{"formula": "cubic BAs", "sg": "F-43m, cubic", "case": "N(As) center, N_defect = 1E+20 cm-3, zero defect charge", "xc": "PBEsol (partly with r²SCAN force constants) + T-matrix and Boltzmann transport", "remark": "the same calculation in r2SCAN missed its lab check", "relative lowering of the 300 K lattice thermal conductivity [%]": 83, "defect contribution to the thermal resistivity at 300 K [m K/kW]": 3.9}
{"formula": "3C-SiC", "sg": "F-43m", "case": "interstitial As, charge +5, no free-carrier scattering, 1e20 defects/cm³", "xc": "r²SCAN + T-matrix and Boltzmann transport", "remark": "this method missed its lab check on dopants that give free carriers; the defect's scattering is probably a little low; may not be converged in the phonon mesh", "relative lowering of the 300 K lattice thermal conductivity [%]": 62, "defect contribution to the thermal resistivity at 300 K [m K/kW]": 3.2}
{"formula": "corundum (Al2O3)", "case": "Cu(Al) center, defect charge -2, Cu in a relaxed off-site position, scattering by free carriers excluded, 1e20 defects per cm³, mean over crystal directions", "xc": "r²SCAN + T-matrix and Boltzmann transport", "remark": "this method missed its lab check on dopants that give free carriers; the defect's scattering is probably a little low; may not be converged in the phonon mesh", "relative lowering of the 300 K lattice thermal conductivity [%]": 28, "defect contribution to the thermal resistivity at 300 K [m K/kW]": 9.9}
{"formula": "wurtzite GaN", "sg": "P63mc", "case": "interstitial Al, charge +3, no free-carrier scattering, 1e20 defects/cm³, averaged over directions", "xc": "HSE06 (partly with r²SCAN force constants) + T-matrix and Boltzmann transport", "remark": "the same calculation in r2SCAN missed its lab check on dopants that give free carriers; the defect's scattering is probably a little low", "relative lowering of the 300 K lattice thermal conductivity [%]": 67, "defect contribution to the thermal resistivity at 300 K [m K/kW]": 8.6}
{"formula": "alpha-Ga2O3", "case": "As(O) center, -1 charge state, 1 × 10²⁰ defects per cm³, excluding scattering by free carriers, isotropic average", "xc": "HSE06 (partly with r²SCAN force constants) + T-matrix and Boltzmann transport", "remark": "the same calculation in r2SCAN missed its lab check on dopants that give free carriers; the defect's scattering is probably a little low", "relative lowering of the 300 K lattice thermal conductivity [%]": 30, "defect contribution to the thermal resistivity at 300 K [m K/kW]": 29}
{"formula": "wurtzite AlN", "sg": "P6_3mc, hexagonal", "case": "vanadium atom occupying an aluminum lattice site, +2 charge state, 1 × 10²⁰ defects per cm³, excluding scattering by free carriers, isotropic average", "xc": "r²SCAN + T-matrix and Boltzmann transport", "remark": "this method missed its lab check on dopants that give free carriers; the defect's scattering is probably a little low", "relative lowering of the 300 K lattice thermal conductivity [%]": 38, "defect contribution to the thermal resistivity at 300 K [m K/kW]": 1.8}
{"formula": "cubic diamond (C)", "case": "substitutional vanadium, q = -1, S = 2/2, without phonon–carrier scattering, n_def = 1×10²⁰ cm⁻³", "xc": "HSE06 (partly with r²SCAN force constants) + T-matrix and Boltzmann transport", "remark": "the same calculation in r2SCAN missed its lab check on dopants that give free carriers; leaves out scattering by the defect's spin or reorientation; from a small supercell, whose images affect the defect strongly", "relative lowering of the 300 K lattice thermal conductivity [%]": 77, "defect contribution to the thermal resistivity at 300 K [m K/kW]": 1.3}
{"formula": "GaInZnO4", "sg": "R3m, rhombohedral", "case": "As(In) center, ordered structure, charge state +2, phonon-carrier scattering neglected, defect concentration 1×10²⁰ cm⁻³, directionally averaged", "xc": "PBEsol (partly with r²SCAN force constants) + T-matrix and Boltzmann transport", "remark": "the same calculation in r2SCAN missed its lab check on dopants that give free carriers; the defect's scattering is probably a little low; the real, disordered material conducts heat much less well; probably a little high, from the phonon mesh", "relative lowering of the 300 K lattice thermal conductivity [%]": 13, "defect contribution to the thermal resistivity at 300 K [m K/kW]": 6.7}